Within r2SCAN on r2SCAN+rVV10 geometries, a surface O atom (bonded to 5 Mg, and to Ga of the adsorbate; 0.2 Å above the adsorbate-free surface's top heavy atom) beside intact adsorbed GaMe3 on clean MgO(100) surface (coverage = 0.71/nm2) is found to have a Bader charge of O (ground state) of -1.60 e and a Bader charge of O (with the core hole, counting its charge) of -0.93 e.

An O atom (in Cl2MoO2; bonded to Mo, and to Al of the surface) of reacted MoO2Cl2 (split into Cl2MoO (on Al and Ru) and O (on Al and Ru)) on clean RuAl(110) surface (coverage = 1.00/nm2) was studied in r2SCAN on r2SCAN+rVV10 geometries (remark: other products may be lower), where its Bader charge of O (ground state) equals -1.12 e, its Bader charge of O (with the core hole, counting its charge) equals -0.77 e and its adsorbate's gain of Bader electrons with the core hole (which overstates the charge transfer) equals 0.81.

F on O's site next to Ge on Si's site in α-quartz SiO2 (space group P3221) (charge -1) was studied in DFT-r2SCAN, where its Bader charge of O (mean over 2 atoms 3.4 Å from the defect's centre) equals -1.62 e, its Bader charge of Si (one atom 3.5 Å from the defect's centre) equals 3.26 e, its Bader charge of O (one atom 3.5 Å from the defect's centre) equals -1.62 e, its Bader charge of Si (one atom 3.6 Å from the defect's centre) equals 3.25 e, its Bader charge of Si (one atom 3.7 Å from the defect's centre) equals 3.25 e and its Bader charge of Si (one atom 3.9 Å from the defect's centre) equals 3.26 e.

An O atom (bonded to 2 Hf at 1.96 to 2.03 Å with an angle of 112°; 4.9 Å into the amorphous HfO2 from the electrode's outer plane) in a stack of amorphous HfO2 between Ru(0001) electrodes was studied in DFT-r2SCAN (remark: one small model of the interface; the stack has a lower, rebuilt form), where its Bader charge of O (ground state) equals -1.27 e and its gain of electrons on the atom with a core hole (in the bands within about 1 eV of the Fermi level) equals 0.00.

Within r2SCAN on r2SCAN+rVV10 geometries, an O atom (bonded to H and O; donating an H bond to N) of intact adsorbed H2O2 on bare cubic TaN(100), distorted (coverage 0.65 per nm²) (remark: the thin slab distorts; the surface is metastable, as it has a lower form; at best metastable, as a reacted form is lower) is found to have a Bader charge of O (ground state) of -0.60 e, a Bader charge of O (with the core hole, counting its charge) of -0.56 e and an adsorbate's gain of Bader electrons with the core hole (which overstates the charge transfer) of 1.02.

An O atom (bonded to Mo) of intact adsorbed MoO2Cl2 on bare Ge(100) in the p(2×2) buckled-dimer reconstruction (coverage = 0.78/nm2) was studied in r2SCAN on r2SCAN+rVV10 geometries (remark: less sure, as electrons probably drifted into a level that the hole pulls down), where its Bader charge of O (with the core hole, counting its charge) equals -0.52 e and its adsorbate's gain of Bader electrons with the core hole (which overstates the charge transfer) equals 0.58.

An O atom (in C7H5O2Ru; bonded to C, and to Ru of the surface; one of 2 alike) of reacted RuCpEt(CO)2 (split into C7H5O2Ru (on Ru) and C2H5 (on Ru)) on Ru(0001) with one hcp-bound O atom per four top-layer Ru atoms (2×2 periodicity) (coverage = 0.99/nm2) was studied in r2SCAN on r2SCAN+rVV10 geometries (remark: other products may be lower), where its Bader charge of O (ground state) equals -1.13 e, its Bader charge of O (with the core hole, counting its charge) equals -0.75 e and its adsorbate's gain of Bader electrons with the core hole (which overstates the charge transfer) equals 0.86.

Ge on Al's site next to interstitial H in alpha-Al2O3 (space group R-3c) (charge 0, atom: O with 3 Al at 1.89 to 1.98 Å and 1 Ge at 2.04 Å, 2.0 Å from the defect) was studied in DFT-r2SCAN, where its Bader charge of O (ground state) equals -1.58 e and its change in the Bader charge of O (from the perfect crystal) equals 0.10 e.

A surface O atom (bonded to 3 Hf, and to Si of the adsorbate; 1.2 Å below the adsorbate-free surface's top heavy atom) beside intact adsorbed Si(OEt)4 on hydroxylated monoclinic HfO2(-111), with 2.3 terminal OH and 2.3 bridging OH per nm² (coverage 0.76 per nm²) was studied in r2SCAN on r2SCAN+rVV10 geometries, where its Bader charge of O (ground state) equals -1.44 e and its Bader charge of O (with the core hole, counting its charge) equals -0.87 e.

Within r2SCAN on r2SCAN+rVV10 geometries, a surface O atom (bonded to 3 La; level with the surface's top heavy atom; one of 9 alike) of bare hexagonal La2O3(0001) surface is found to have a Bader charge of O (ground state) of -1.37 e.

An O atom (bonded to 2 Hf at 2.10 to 2.20 Å and 2 Ti at 2.23 to 2.41 Å; 2.3 Å from the defect's centre; 1.5 Å into the orthorhombic Hf0.5Zr0.5O2 from the electrode's outer plane that the polarization points towards) at a Ti vacancy (in the electrode's outer plane that the polarization points towards) in a stack of orthorhombic Hf0.5Zr0.5O2 sandwiched between two TiN(111) electrodes with 5.6 extra O/nm² was studied in DFT-r2SCAN (remark: one small model of the interface; the oxide has a head-to-head domain wall), where its Bader charge of O (ground state) equals -1.39 e and its gain of electrons on the atom with a core hole (in the bands within about 1 eV of the Fermi level) equals 0.00.

Within r2SCAN on r2SCAN+rVV10 geometries, an O atom (bonded to C and V; one of 3 alike) of gaseous triisopropoxooxovanadium (VO(OiPr)3) (free gas-phase molecule) is found to have a Bader charge of O (ground state) of -1.07 e and a Bader charge of O (with the core hole, counting its charge) of -0.66 e.

Within r2SCAN on r2SCAN+rVV10 geometries, an O atom (bonded to H and C; accepting an H bond from O, donating an H bond to O) of intact adsorbed HCOOH on amorphous InGaZnO4 surface at a coverage of 6.9 OH per nm² (coverage = 0.86/nm2) (remark: one small patch, and a learned potential made the glass; the surface is metastable, as it has a lower form) is found to have a Bader charge of O (ground state) of -1.24 e, a Bader charge of O (with the core hole, counting its charge) of -0.71 e and an adsorbate's gain of Bader electrons with the core hole (which overstates the charge transfer) of 0.24.

Within DFT-r2SCAN, the O–Al complex (O(i)–Al(Ga)) in beta-gallium sesquioxide (space group C2/m) (charge -2, on the Ga site with 6 O at 1.94 to 2.08 Å, atom: O with 4 Ga at 2.03 to 2.07 Å and 3 O at 2.38 to 2.41 Å, part of the defect) is found to have a Bader charge of O (ground state) of -1.34 e.

An O atom (in C2H4O2; bonded to C, and to Si of the surface) of reacted acetic acid (inserted into a surface Si-Si bond) on Si(100)-(2×1), with one OH and one H on each dimer, and every OH on the same side of the row (coverage 0.85 per nm²) was studied in r2SCAN on r2SCAN+rVV10 geometries (remark: other products may be lower), where its Bader charge of O (ground state) equals -1.41 e, its Bader charge of O (with the core hole, counting its charge) equals -0.82 e and its adsorbate's gain of Bader electrons with the core hole (which overstates the charge transfer) equals 0.30.

An O atom (bonded to 2 Al and Ni of the surface) of adsorbed atomic O on bare NiAl(110) (coverage 1.08 per nm²) was studied in r2SCAN on r2SCAN+rVV10 geometries, where its Bader charge of O (ground state) equals -1.51 e, its Bader charge of O (with the core hole, counting its charge) equals -0.96 e and its adsorbate's gain of Bader electrons with the core hole (which overstates the charge transfer) equals 0.44.

Within DFT-r2SCAN, Hf substituting for Zr (HfZr) in m-zirconium(IV) oxide (charge 0, atom: O with 2 Zr at 2.05 to 2.16 Å and 1 Hf at 2.06 Å, 2.1 Å from the defect) is found to have a Bader charge of O (ground state) of -1.30 e and a change in the Bader charge of O (from the perfect crystal) of 0.00 e.

An O atom (bonded to C and Al, and to Ti of the surface) of intact adsorbed AlMe2(OiPr) on clean TiN(100) surface (coverage = 0.86/nm2) was studied in r2SCAN on r2SCAN+rVV10 geometries, where its Bader charge of O (ground state) equals -1.38 e.

The H–F complex (H(i)–F(O)) in anatase (titanium(IV) oxide) (q = +2) was studied in DFT-r2SCAN, where its Bader charge of O (one atom 3.0 Å from the defect's centre) equals -1.16 e, its Bader charge of O (mean over 2 atoms 3.6 Å from the defect's centre) equals -1.17 e, its Bader charge of Ti (one atom 3.7 Å from the defect's centre) equals 2.33 e, its Bader charge of Ti (one atom 4.0 Å from the defect's centre) equals 2.33 e, its Bader charge of O (mean over 3 atoms 4.1 Å from the defect's centre) equals -1.15 e and its Bader charge of O (mean over 2 atoms 4.4 Å from the defect's centre) equals -1.15 e.

Within r2SCAN on r2SCAN+rVV10 geometries, an O atom (in CO; bonded to C) of reacted tricarbonyl(1,3-cyclohexadiene)ruthenium (split into C8H8O2Ru (on Mo and O) and CO (on Mo)) on O-covered Mo(110) (0.50 ML, threefold sites, 2×1) (coverage = 0.89/nm2) (remark: other products may be lower) is found to have a Bader charge of O (ground state) of -1.14 e, a Bader charge of O (with the core hole, counting its charge) of -0.75 e and an adsorbate's gain of Bader electrons with the core hole (which overstates the charge transfer) of 1.00.

Within DFT-r2SCAN, the vacancy–Sn complex (VZn–SnZn) in wurtzite zinc monoxide (charge 0, atom: O with 3 Zn at 1.88 to 1.89 Å, 2.1 Å from the defect) is found to have a Bader charge of O (ground state) of -1.24 e and a change in the Bader charge of O (from the perfect crystal) of 0.03 e.

An O atom (bonded to H and C) of intact adsorbed hexafluoroacetylacetone (enol) on pristine Si0.5Ge0.5(100) with buckled dimers in a p(2×2) arrangement (coverage = 0.82/nm2) was studied in r2SCAN on r2SCAN+rVV10 geometries (remark: one random arrangement of the alloy), where its Bader charge of O (ground state) equals -1.18 e, its Bader charge of O (with the core hole, counting its charge) equals -0.74 e and its adsorbate's gain of Bader electrons with the core hole (which overstates the charge transfer) equals 0.27.

An O atom (bonded to 3 Al at 1.80 to 2.02 Å and 1 Ti at 2.10 Å; 2.0 Å into the amorphous Al2O3 from the electrode's outer plane) in a stack of TiN(001)/a-Al2O3/TiN(001) stack was studied in DFT-r2SCAN (remark: one small model of the interface; the stack has a lower, rebuilt form), where its Bader charge of O (ground state) equals -1.67 e and its gain of electrons on the atom with a core hole (in the bands within about 1 eV of the Fermi level) equals 0.00.

Within r2SCAN on r2SCAN+rVV10 geometries, an O atom (bonded to H and C, and to Ir of the surface; donating an H bond to O) of intact adsorbed acetylacetone (enol) on adsorbate-free Ir(111) (coverage = 0.98/nm2) is found to have a Bader charge of O (ground state) of -1.17 e, a Bader charge of O (with the core hole, counting its charge) of -0.77 e and an adsorbate's gain of Bader electrons with the core hole (which overstates the charge transfer) of 0.65.